| Crystal | System | Functional | Remark | log₁₀ of the forward rate constant kf (s⁻¹) at 200 °C | log₁₀ of the forward rate constant kf (s⁻¹) at 300 °C | log₁₀ of the forward rate constant kf (s⁻¹) at 400 °C | log10 of the reaction probability per incident gas molecule at 300 °C |
|---|---|---|---|---|---|---|---|
| dissociation of Ir(acac)3* into Ir(acac)2* and acac* on Ir(111) with 7.4 preadsorbed Si atoms per nm² | 1.61 nm² cell, acac: acetylacetonate | harmonic transition-state theory on optB88-vdW//rev-vdW-DF2 | the same calculation in rev-vdW-DF2 missed its lab check on clean surfaces' barriers; DFT didn't follow the whole path; may be too fast, as any rise to the separated fragments isn't counted | -0.8 | 1.8 | 3.6 | 0.0 |